Simulation summary

Mo-doped α-Ga2O3 (space group R-3c), 1.56% Mo on the Ga sublattice, 6.5×10²⁰ cm⁻³, periodically repeated neutral dopants, lattice constants fixed at the undoped r2SCAN values, no SOC | LAK on r2SCAN geometries (remark: not checked against measurements) | band velocity relative to the undoped band's (corrected for the array's band folding, conduction band, at the level that one electron per dopant would reach) 0.99 | spectral weight kept by the unfolded band (conduction band, at the level that one electron per dopant would reach) 99 % | share of the band on Mo (conduction band, at the level that one electron per dopant would reach) 0.3 % | share of the band on the replaced atom before doping (conduction band, at the level that one electron per dopant would reach) 0.9 %
Ge(100)-p(2×2) (clean, buckled dimers), Si atom (bonded to H and 3 N) of intact adsorbed SiH(NMe2)3, 0.78 nm⁻² coverage | PBEsol ΔSCF on r2SCAN+rVV10 geometries (remark: not checked against measurements) | core-level Si 2p3/2 binding-energy shift (relative to Si bonded to H and 3 N in gaseous SiH(NMe2)3) 1.13 eV
Ta4N5 [I4/m], interstitial Cd | PBEsol on r2SCAN geometries (remark: not checked against measurements) | solution energy (against bulk Cd) 4.32 eV
α-quartz silicon(IV) oxide [P3_221], copper–zirconium defect pair (Cu_i–Zr_Si), charge +2, spin 1/2, about C1 symmetry, nucleus: Cu with 4 O at 1.88 to 2.28 Å, part of the defect and with the most spin | DD-PBE0 on HSE06 geometries (remark: transition-metal guests' couplings missed their lab check; much of the isotropic part may be the PAW potential's error; the orbital term is left out, and may be large) | isotropic ⁶³Cu hyperfine coupling a -51.2 MHz
Ti2CN [I4_1/amd], vacancy-mediated migration of potassium, alloy with ordered site occupancy, diffusing atom at a Ti lattice site, forming a pair with a missing Ti atom | optB86b-vdW on r2SCAN geometries (remark: the same calculation in r2SCAN missed its lab check) | activation energy of diffusion at a fixed vacancy concentration 4.02 eV
outward fluorine transport at the MoSi2(112) surface (tetragonal phase, Si termination), surface coverage of 4.8 F atoms per nm², 4 per supercell, most weakly adsorbed atom going from its most favorable site no deeper than 2.15 Å to its most favorable surface site, the rest left on the surface | BEEF-vdW + harmonic transition-state theory on rescaled rev-vdW-DF2 geometries and vibrations (remark: not checked against measurements; a host atom moved far off its site; the highest saddle may be that of a move along the surface; the saddle leads to a state with a displaced host atom) | log10 of the rate constant in s⁻¹ (200 °C) 2.6 | log10 of the rate constant in s⁻¹ (300 °C) 4.5 | log10 of the rate constant in s⁻¹ (400 °C) 5.9
amorphous Ga-Zn oxide (Ga:Zn = 1:1), Ga atom (bonded to 4 O; 3.47 Å from the defect) at interstitial H (charge -1; as H on metal; nearest metals Ga at 1.5 Å, Zn at 2.1 Å, Ga at 2.7 Å, Zn at 2.9 Å and Ga at 3.1 Å) | r2SCAN meta-GGA (remark: not checked against measurements; a learned potential made the glass; usually not the lowest form at this charge; includes a lasting rearrangement of the glass; without the cell's charged background, about 0.2 eV higher per unit of positive charge; with the core hole its sign may differ) | initial-state Ga 1s binding-energy shift (relative to its element's mean in the defect-free film) -0.45 eV | initial-state Ga 1s binding-energy shift (relative to the same atom without the defect) -0.11 eV
free-standing (101) slab of tetragonal (P42/nmc) Hf0.5Zr0.5O2 with 5 cation layers, orientation given in the axes of a 3.6 × 3.6 × 5.2 Å cell, Hf planes alternating with Zr planes, 3 HCl per surface, in-plane cell area 45 Å² | LDA on r2SCAN+rVV10 geometries (remark: not checked against measurements; it may have no barrier to the lower form; sensitive to the arrangement of H; only metastable) | magnitude of the difference between its faces' vacuum levels 0.20 eV
pseudomorphic Al0.25Ga0.75N/GaN(0001), N atom (bonded to 1 Al at 1.90 Å and 3 Ga at 1.95 to 2.00 Å; 3.1 Å from the defect's centre; 1.6 Å into the Al0.25Ga0.75N from the interface at the N face (000-1) of GaN) at an N vacancy (charge 0; spin moment 1 μB; 1.6 Å into the Al0.25Ga0.75N from the interface at the N face (000-1) of GaN) in a stack | r2SCAN ΔSCF on HSE06 geometries (remark: atoms' shifts narrowly missed their lab check; one small model of the interface; the alloy is an ordered stand-in; the mean of any spin-split line) | core-level N 1s binding-energy shift (relative to the same atom without the defect) -0.01 eV
the reaction SiH4* + Cl* → SiH3* + HCl* on Si-terminated Mo5Si3(110) | RPBE//rev-vdW-DF2 (remark: not checked against measurements) | reaction energy (each species adsorbed separately) 0.88 eV
interstitial O near the interface of amorphous HfO2 on amorphous InGa3Zn2O8, 0.7 Å into the amorphous HfO2 from interface 1, bonded to 2 O at charge +2, bonded to 2 Hf + 2 Zn at charge -2 | TASK (remark: one site in one model; includes a wider rearrangement of the stack; not converged with the cell's size; the same calculation in HSE06 missed its lab check) | effective correlation energy U (charge +1) 0.45 eV | effective correlation energy U (charge 0) 0.66 eV | effective correlation energy U (charge -1) -0.56 eV
a-In-Zn-O (cation ratio In:Zn = 2:1), O atom (bonded to 4 In; 3.62 Å from the defect) at an O vacancy holding one H (charge -1; as H on metal; the missing O was bonded to 3 In; nearest metals In at 1.7 Å, In at 1.9 Å, In at 2.2 Å, In at 3.3 Å and In at 3.7 Å) | HSE06 on r2SCAN geometries (remark: such values missed their lab check; a learned potential made the glass; it may ionize in a larger cell; metals trap two of the electrons, and in HSE06 such forms are almost never as stable as charge +1) | quadrupole coupling C_Q of ¹⁷O 2.20 MHz
Al3Sc [Pm-3m], randomly placed Ru atoms on Al sites, 2.9 per 100 lattice sites, or 4% of the Al sites | DFT (PBEsol) | typical distance from Ru to the nearest Ru 5.16 Å | typical distance from Ru to the nearest Sc 2.87 Å | typical distance from Ru to the nearest Al 2.73 Å | typical distance from Sc to the nearest Sc 4.04 Å | typical distance from Sc to the nearest Al 2.86 Å | typical distance from Al to the nearest Al 2.85 Å
a single Nb adatom at a close-packed step of Ir(100) | transition-state theory on PBEsol with r2SCAN+rVV10's prefactor (remark: the same calculation in r2SCAN+rVV10 missed its lab check on barriers) | rate per path of descending the step by a hop (25 °C) 3.3e-22 s⁻¹ | rate per path of descending the step by a hop (100 °C) 2.1e-15 s⁻¹ | rate per path of descending the step by a hop (250 °C) 1.3e-07 s⁻¹ | rate per path of descending the step by a hop (400 °C) 0.0025 s⁻¹
β-gallium sesquioxide, vacancy–calcium defect pair (V_O–Ca_Ga), charge +2, spin 1/2, on the Ga site with 4 O at a mean 1.84 Å and the O site with 3 Ga at a mean 1.91 Å, about C1 symmetry, nucleus: Ga with 4 O at 1.83 to 1.86 Å, 3.36 Å from the atom with the most spin | r2SCAN on HSE06 geometries (remark: the isotropic part lacks core polarization; in a test radical the isotropic part was over 25% off the all-electron value) | isotropic ⁶⁹Ga hyperfine coupling a -21.0 MHz | axial ⁶⁹Ga hyperfine coupling b (A∥ = a + 2b) 0.65 MHz
clean germanium (001) 2×1 surface under an equibiaxial in-plane strain of −3.0%, neutral Ga atom on Ge's site, surface supercell of 1.20 nm² | r2SCAN+rVV10 | mean length of the Ga atom's bonds to the host (in the sixth atomic layer) 2.40 Å | mean length of the Ga atom's bonds to the host (in the ninth atomic layer) 2.39 Å
amorphous Ga-Zn oxide (Ga:Zn = 5:1), Ga atom (bonded to 6 O; 3.66 Å from the defect) at an O vacancy holding one H (charge -1; as H on metal; the missing O was bonded to 3 Ga; nearest metals Ga at 1.5 Å, Ga at 1.5 Å, Ga at 1.8 Å, Ga at 3.3 Å and Ga at 3.5 Å) | r2SCAN meta-GGA (remark: not checked against measurements; a learned potential made the glass; metals trap two of the electrons; without the cell's charged background, about 0.2 eV higher per unit of positive charge; with the core hole its sign may differ) | initial-state Ga 1s binding-energy shift (relative to its element's mean in the defect-free film) -0.32 eV | initial-state Ga 1s binding-energy shift (relative to the same atom without the defect) -0.09 eV
NiSi thermal ALD (Ni(CH2CHCH2)2 pulse, then SiH3N(CH3)2 pulse) on the Ni/Si-terminated (010) face of NiSi, axes b < a < c, doses: 10 Pa for 2 s then 100 Pa for 10 s, with 5 s purges | a mean-field microkinetic model on r2SCAN+rVV10//rev-vdW-DF2 (worse than guessing on published processes) (remark: this model missed its lab check; growth from the precursor alone may be false; the precursor already loosens a ligand as it lands; the model has no sink for the precursor's carbon, so any that stays limits growth; saturation is unsure, as dense layers rebuild the surface; self-limited growth, off the film's composition) | net Ni growth per cycle (100 °C) 4.6 atoms/nm² | net Si growth per cycle (100 °C) 9.2 atoms/nm²
pristine Mo(110), surface Mo atom (bonded to 10 Mo, and to 2 C and Co of the adsorbate; 0.1 Å below the adsorbate-free surface's top heavy atom; one of 2 alike) beside the adsorbed product of the step CCTBA → CO* + C11H10Co2O5* (CCTBA dissociates at its Co-C bond), 0.89 nm⁻² coverage | r2SCAN ΔSCF on r2SCAN+rVV10 geometries (remark: its lab check passed, but had no case like this; the product may have lower forms) | core-level Mo 3d5/2 binding energy (from the Fermi level, calibrated to one measured line) 227.66 eV | core-level Mo 3d5/2 binding-energy shift (relative to the substrate's own line) -0.23 eV | initial-state part of the Mo 3d5/2 shift (relative to the substrate's own line) -0.24 eV | final-state (screening) part of the Mo 3d5/2 shift (relative to the substrate's own line) 0.01 eV
HCO adsorbed on Ru(0001) with an Cl precoverage of 5.9 nm⁻², A = 1.02 nm² | r2SCAN+rVV10//rev-vdW-DF2 (remark: the same calculation in rev-vdW-DF2 missed its lab check on clean surfaces) | formation energy (against CH4(g), H2O(g) and H2(g)) 1.51 eV
monoclinic zirconium(IV) oxide [P2_1/c], nitrogen–chlorine defect pair (N_O–Cl_O), charge -1, spin 1/2, on the O site with 4 Zr at a mean 2.21 Å and the O site with 3 Zr at a mean 2.09 Å, about C1 symmetry, nucleus: Zr with 7 O at 2.06 to 2.28 Å, 3.11 Å from the atom with the most spin | HSE06 hybrid DFT | net spin on the atom (in its Voronoi cell) 0.174 electrons | net s spin on the atom (in its PAW sphere) 0.013 electrons | net p spin on the atom (in its PAW sphere) 0.001 electrons | net d spin on the atom (in its PAW sphere) 0.120 electrons | net f spin on the atom (in its PAW sphere) 0.001 electrons
formation of Sn(SiHClCH3)(CH3)3 from Sn(CH3)4 and SiHCl via gas-phase insertion | PBE0-D3(BJ)//ωB97X-D3(BJ) (remark: the same calculation in ωB97M-V missed its lab check on activation energies) | activation enthalpy at 298 K (from separated reactants, singlet path) -3.4 kJ/mol
sapphire (aluminum(III) oxide), germanium–fluorine defect pair (Ge_Al–F_O), charge +1, spin 1/2, about C1 symmetry, nucleus: Ge with 5 O at 1.88 to 2.13 Å, part of the defect and with the most spin | HSE06 hybrid DFT (remark: this charge is never the stable one; the isotropic part lacks core polarization) | principal ⁷³Ge hyperfine value (smallest in size) -1249 MHz | principal ⁷³Ge hyperfine value (middle in size) -1249 MHz | principal ⁷³Ge hyperfine value (largest in size) -1286 MHz
hydrogenated amorphous silicon, with 10% H (modelled as H12Si108), reaction Si-Si + HCl → Si-Cl + H-Si of one molecule with one Si-Si bond, at the bond with the lowest transition state found | r2SCAN on r2SCAN+rVV10 geometries (remark: barely checked against measurements; a learned potential made the glass; probably about 0.2 eV too low, to judge by coupled cluster on molecules; the molecule may have easier ways to react; the attacked bond doesn't fully break) | activation barrier (from the molecule's lowest state beside the bond) 0.12 eV